HSEsol+SOC predicts that W2NbC2Si [Cm] has a calculated band gap of 0.00 eV. DFT-HSE06 gives FeAuF6 [R-3, no. 148] ((10-10) plane strained biaxially by -0.8%) (remark: without LO-TO splitting) an ω_max(Γ) of 591 cm-1. PBEsol+SOC gives Bi4As2SeS3 [Cm, no. 8] (remark: doubtful: it includes the strain energy of another functional's geometry) an excess enthalpy over a mechanical mixture of C2/m Bi2AsS2 and C2/m Bi2AsSe2 of 3.553 meV atom⁻¹. DFT-HSE06 predicts that RbAuSeS [Pmc21, no. 26] (remark: doubtful: it includes the strain energy of another functional's geometry) has an excess enthalpy over a mechanical mixture of P4/mbm RbAuS2 and P4/mbm RbAuSe2 of 4.022 meV atom⁻¹. DFT-PBEsol predicts that La2PtO2 [I4/mmm, no. 139] has a directional harmonic mean hole mass ⟨1/m_h*⟩⁻¹ of 0.350 m_0. DFT-r2SCAN gives MgGeN2 (magnesium germanium nitride) [R-3m, no. 166] (-3% biaxial strain in (10-10), no Poisson relaxation) a strain-induced change in total energy of 31.74 meV atom⁻¹ and a mean in-plane stress σ_∥ (positive = tensile) of -18.79 GPa. MACE-MPA-0 (machine-learned potential) gives TaZnGaMg [I-4m2, no. 119] (keeping the TaZnGaAl lattice) a lowest optical phonon frequency at Γ (imaginary shown as negative) of 121.7 cm-1. DFT-PBEsol predicts that BaYZn4 [Immm] (on the lattice of CaYZn4) has a density of states within about 0.2 eV of the Fermi energy of 0.816 states/eV per atom.